First-principles data

Q: What does r2SCAN give for Hf2Zr8ZnSb5 (I422)?
A: The calculated band gap is 0.00 eV.